{"formula": "I-4 Cu₂ZnSnS₄(100) covered by Cmc2₁ SrBi₂Ta₂O₉(100), coincidence cell 2", "xc": "r²SCAN+rVV10 with HSE06 band edges", "barrier height for holes going from SrBi₂Ta₂O₉ to Cu₂ZnSnS₄ [eV]": -2.34, "barrier height for electrons going from Cu₂ZnSnS₄ to SrBi₂Ta₂O₉ [eV]": 0.0619}
{"formula": "P4₂/mnm SnO₂(110) with a Fm-3m Rb₂O(110) overlayer", "xc": "r²SCAN+rVV10", "W_sep [J/m²]": 1.84, "minimum interfacial distance [Å]": 2.01, "interface dipole barrier [eV]": -4.19}
{"formula": "Fm-3m CaSe(100) with a Fm-3m CrN(100) overlayer", "xc": "r²SCAN+rVV10", "W_sep [J/m²]": 0.611, "minimum interfacial distance [Å]": 3.19, "interface dipole barrier [eV]": 0.437}
{"formula": "AlO₁.₂₉N₀.₁₄ gate dielectric on GaN", "xc": "r²SCAN", "remark": "a learned potential made the glass", "insulator density [g cm⁻³]": 2.98, "insulator's high-frequency relative permittivity ε∞": 2.84}
{"formula": "Pm-3n V₃Ge(110)/P6₃mc BeO(11-20) interface", "xc": "r²SCAN+rVV10 with HSE06 band edges", "remark": "this method failed a lab check: a barrier's change between two metals on one substrate", "electron Schottky barrier [eV]": 4.63, "hole Schottky barrier [eV]": 4.97}
{"formula": "2D heterostructure MgAl₂Se₄/GaSe", "xc": "r²SCAN+rVV10 with HSE06 band edges", "remark": "this method failed a lab check: barrier for holes", "barrier height for holes going from GaSe to MgAl₂Se₄ [eV]": -0.959}
{"formula": "Pmn2₁ Cu₂CdGeS₄(010) covered by P6₃/mmc LiO(10-10)", "xc": "r²SCAN+rVV10 with HSE06 band edges", "barrier height for holes going from LiO to Cu₂CdGeS₄ [eV]": 0.675, "barrier height for electrons going from Cu₂CdGeS₄ to LiO [eV]": 3.34}
{"formula": "Fddd SrN₆(113) with a Fm-3m Cu(111) overlayer", "xc": "r²SCAN+rVV10", "minimum interfacial distance [Å]": 2.16, "interface dipole barrier [eV]": 1.35}